Simulation summary

When a Zn atom (bonded to 4 O at 1.93 to 2.00 Å) in In-Zn-O in the amorphous phase (In:Zn at. ratio 1:2) (quenched sample no. 4, free of defects) is calculated with LAK on r2SCAN geometries (remark: such values missed their lab check; a learned potential made the glass), the ⁶⁷Zn quadrupolar coupling constant C_Q is -14.4 MHz.
We ran r²SCAN on Cu on the Mo site at the tetragonal MoSi2(110)/N-terminated wurtzite AlN(000-1) coincidence interface (A = 0.71 nm² per solute, coincidence lattice of 4:9 surface meshes, azimuthal rotation 0.1°, AlN strained by -2.8% and -3.1%) (remark: not checked against measurements; an idealized interface, with no sites tried inside the AlN; may depend strongly on the coverage; the conductor would break within itself first; the fracture surfaces are metastable; includes a transfer of charge that parted faces wouldn't have) and found that its E_seg at the AlN fracture surface vs. a bulk MoSi2 substitutional site (negative = bound) is -4.15 eV.
We ran HSE06 on r2SCAN+rVV10 geometries on perovskite CaTiO3 with 1 Zn substituting for Ti and 1 O vacancy per 8 formula units (most stable configuration found, fully relaxed cell, P1 symmetry) (remark: not checked against measurements) and found that its calculated E_gap is 3.24 eV.
We ran harmonic transition-state theory on RPBE//rev-vdW-DF2 on decomposition of adsorbed CH3CH(CH3)NC(C)NCH(CH3)CH3 to adsorbed CH3CH(CH3)NCC and adsorbed CH3CH(CH3)N on Co/Si-terminated CoSi2(110) and found that its decadic logarithm of the forward rate coefficient in s⁻¹ at 200 °C is 6.6, its decadic logarithm of the forward rate coefficient in s⁻¹ at 300 °C is 7.8, its decadic logarithm of the forward rate coefficient in s⁻¹ at 400 °C is 8.6 and its log10 of the reverse rate constant in s⁻¹ at 300 °C, per site at unit coverages is 5.0.
When the reaction Al(C2H5)2(dmap)* → Al(C2H5)(dmap)* + C2H5* on Al-terminated NiAl(100) (dmap: 1-dimethylamino-2-propoxide) is calculated with optB88-vdW//rev-vdW-DF2 (remark: this method puts whole depositions too far uphill), the reaction energy with each species adsorbed separately is -0.72 eV.
When an ordered monolayer of the thiol C11H24OS (R-SH → RS* + ½ H2, R = 11-hydroxyundecyl) on unmodified tantalum (110) is calculated with rev-vdW-DF2 (remark: this kind of calculation missed its lab check), the surface density that minimises the energy per adsorbed molecule (3.72, 4.35 and 5.21 compared) is 3.72 molecules/nm².
We ran rev-vdW-DF2 on an ordered monolayer of the thiol C10H5F17S (R-SH → RS* + H*, R = 1H,1H,2H,2H-perfluorodecyl, H* on a surface anion) on clean MgO(100) (surface density 3.79 molecules per nm², 2 in each cell) (remark: not checked against measurements; protons moved, so the layer isn't quite the equation's product) and found that its energy of reaction per attached molecule starting from the unfunctionalised substrate and the gas (negative if downhill) is -1.23 eV and its areal reaction energy ΔE/A (uncoated surface and gas as reference, ΔE < 0 favorable) is -4.6 eV/nm².
When CH3CHI adsorbed on Rh(111) precovered with 6.0 Cl per nm² (1.01 nm² cell) is calculated with rev-vdW-DF2, the shortest interfacial C–Rh bond, adsorbate C to surface Rh is 2.06 angstrom, the shortest interfacial I–Rh bond, adsorbate I to surface Rh is 2.60 angstrom, the intra-adsorbate C–H bond length is 1.10 angstrom, the carbon–carbon bond length in the adsorbate is 1.51 angstrom and the intra-adsorbate C–I bond length is 2.24 angstrom.
We ran HSE06 on r2SCAN geometries on a Zn atom (bonded to 5 O; 2.54 Å from the defect) at an O vacancy (charge 0; the missing O was bonded to 3 Ga and 1 Zn; nearest metals Ga at 1.4 Å, Ga at 1.8 Å, Ga at 2.4 Å, Zn at 2.5 Å and Ga at 3.7 Å) in In-Ga-Zn oxide (amorphous, 1:4:1 metal atomic ratio) (remark: such values missed their lab check; a learned potential made the glass) and found that its ⁶⁷Zn quadrupolar coupling constant C_Q is -32.4 MHz.
We ran G0W0@ωB97X-D3(BJ)//ωB97X-D3(BJ) on gaseous Mo(O)H (name: hydridooxomolybdenum) (remark: not checked against measurements) and found that its ionization energy of occupied level 7, counted from the highest, degenerate levels grouped is 13.2 eV, its ionization energy of occupied level 8, counted from the highest, degenerate levels grouped is 13.5 eV, its ionization energy of occupied level 9, counted from the highest, degenerate levels grouped is 13.7 eV and its ionization energy of occupied level 10, counted from the highest, degenerate levels grouped is 27.9 eV.
We ran GGA-PBEsol on the band of the Si-H stretch of SiH bonded to three Si (4 modes per cell) at the reacting site after the step Si-H* + Ru(EtCp)(dmpd) → Si-Ru(EtCp)* + Hdmpd (dmpd = 2,4-dimethylpentadienyl) on H-terminated Si(100)-(2×1) (one H per dimer atom) (cell area 1.2 nm²) (remark: the product may have lower forms) and found that its ω_harm (intensity-weighted mean) is 2069 cm^-1.
When near-surface O out-diffusion in Ti(0001) (1.9 oxygen atoms per square nanometer, reaching the best surface site from the best buried site no deeper than 2.15 Å) is calculated with RPBE + harmonic transition-state theory on rescaled rev-vdW-DF2 geometries and vibrations (remark: the same calculation in rev-vdW-DF2 missed its lab check; magnetic, but relaxed without spin), the decimal logarithm of the rate constant k in reciprocal seconds at 200 °C is 5.2, the decimal logarithm of the rate constant k in reciprocal seconds at 300 °C is 6.6 and the decimal logarithm of the rate constant k in reciprocal seconds at 400 °C is 7.6.
We ran rev-vdW-DF2 on the reaction Pt(CH3C(O)CHC(CH2)O)(acac)* → Pt(acac)* + CH3C(O)CHC(CH2)O* on Si-terminated PtSi(011) (axes b < a < c) (acac: acetylacetonate) (remark: this method missed its lab check) and found that its intrinsic activation energy of the surface step, from the adsorbed reactant is 0.36 eV.
We ran PBEsol on HSE06 geometries on a complex of fluorine replacing oxygen and chlorine replacing oxygen (FO–ClO) in monoclinic ZrO2 (charge +1, spin 1/2, on the O site with 3 Zr at a mean 2.09 Å and the O site with 3 Zr at a mean 2.09 Å, about C1 symmetry, nucleus: O with 4 Zr at 2.17 to 2.26 Å, 2.17 Å from the atom with the most spin) and found that its isotropic hyperfine parameter a for ¹⁷O is 0.81 MHz, its ¹⁷O anisotropic HFCC A_aniso (A∥ = A_iso + 2A_aniso) is -2.48 MHz, its eQV_zz/h at the ¹⁷O nucleus is -0.99 MHz and its Voronoi spin population of the atom is 0.033 electrons.
We ran HSE on a Si atom (bonded to 3 O at 1.64 to 1.67 Å; 2.1 Å from the defect's centre; 5.9 Å into the amorphous SiO2 from the interface) at an O vacancy (charge +1; spin moment 1 μB; 4.6 Å into the amorphous SiO2 from the interface) in a stack of SiO2 on 4H-SiC(1-100) (remark: one small model of the interface; atoms move off their sites) and found that its Si IAO charge (ground state) is 1.40 e.
We ran r²SCAN on polar orthorhombic Hf0.5Zr0.5O2 (Pca2₁) with N on 3.12% of anion sites, charge-compensated by vacancies on 1.56% of O sites ((111) layer strained biaxially by +2%, random alloy modelled by a single Hf16Zr16O61N2 SQS, no domain walls, long axis as 1 and polarization direction as 3, fluorite taken as the nonpolar reference) (remark: not checked against measurements) and found that its piezoelectric modulus d33,f of a laterally clamped film along the surface normal is -0.78 pm/V.
We ran HSE06-D3(BJ)//r2SCAN+rVV10 on the etch step (*Si)2SiF2 + F(g) → (*Si)SiF3 + *Si• (F• breaking the Si-Si back bond; once the site has reacted with 1 F2) on Si0.5Ge0.5(100)(2×1) with one F per dimer atom (r(Si–F) 1.59 and 1.59 Å, r(Si–Si) 2.34 and 2.35 Å in the initial state, 1.22 nm² cell) (remark: not checked against measurements; its electronic state is in doubt; one random arrangement of the alloy) and found that its reaction energy with the separated reactants as the zero of energy is -3.77 eV.
When a Zn atom (bonded to 4 O; 2.41 Å from the defect) at interstitial H (charge -1; as a hydroxyl; nearest metals Ga at 2.3 Å, Zn at 2.4 Å, Ga at 2.6 Å, Ga at 3.1 Å and Zn at 3.2 Å) in Ga-Zn-O in the amorphous phase (Ga:Zn at. ratio 5:1) is calculated with HSE06 on r2SCAN geometries (remark: such values missed their lab check; a learned potential made the glass; metals trap two of the electrons), the ⁶⁷Zn quadrupolar coupling constant C_Q is 27.3 MHz.
When the reaction H* + H* → H2(g) (recombinative desorption) at two bonded surface atoms (Ga-H and As-H) on otherwise adsorbate-free GaAs(110) slab with an applied in-plane strain of −3.0% (1.27 nm² surface cell) is calculated with rev-vdW-DF2//r2SCAN+rVV10 (remark: r2SCAN+rVV10 missed its lab check on barriers; a higher saddle may lie on the way), the barrier height is 1.23 eV and the barrier for the back reaction of the adsorbed products is 1.32 eV.
We ran r2SCAN+rVV10 on B1-phase AlN with Li occupying 12.5% and Hf occupying 25% of cation sites (relaxed lattice parameters and positions (zero stress), one Al30Hf12Li6N48 SQS, no configurational averaging) (remark: this method missed its lab check) and found that its total energy difference with respect to the wurtzite phase is 67.5 meV per formula unit.
We ran HSE06 on r2SCAN geometries on an In atom (bonded to 6 O; 3.72 Å from the defect) at an O vacancy with one H 3.6 Å away (charge -1; as H on metal; the missing O was bonded to 2 In, 1 Ga and 1 Zn; the metals nearest to the vacant site are Zn at 1.8 Å, In at 1.8 Å, Zn at 2.5 Å, In at 2.7 Å and In at 3.5 Å) in In-Ga-Zn oxide (amorphous, 4:1:1 metal atomic ratio) (remark: such values missed their lab check, which had only other elements; a learned potential made the glass; it may ionize in a larger cell; metals trap two of the electrons, and in HSE06 such forms are almost never as stable as charge +1) and found that its QCC C_Q for In-115 is 166 MHz.
When gaseous SiCl(NHMe) (name: chloro(methylamido)silicon) is calculated with binary-encounter-Bethe (BEB) theory on Hartree-Fock orbitals with an ωB97M-V threshold (remark: this method missed its lab check), the maximum total ionisation cross section by electron impact is 11.3 Å².
When gaseous Ge(OMe) (name: methoxogermanium) is calculated with binary-encounter-Bethe (BEB) theory on G0W0 levels//ωB97X-D3(BJ) (remark: this method missed its lab check), the maximum total ionisation cross section by electron impact is 8.78 Å².
We ran HSE06 on r2SCAN geometries on an O atom (neighbours Ga at 1.81 Å (which has 4 O), In at 2.05 Å (6 O), In at 2.08 Å (6 O); 3.52 Å from the defect) at an O vacancy (charge +2; the missing O was bonded to 2 In and 1 Ga; nearest metals Ga at 1.9 Å, In at 2.5 Å, In at 2.8 Å, In at 3.2 Å and In at 3.6 Å) in In-Ga-O in the amorphous phase (In:Ga at. ratio 2:1) (remark: such values missed their lab check; a learned potential made the glass; includes a lasting rearrangement of the glass) and found that its ¹⁷O quadrupolar coupling constant C_Q is 4.81 MHz and its quadrupolar asymmetry parameter ηQ is 0.15.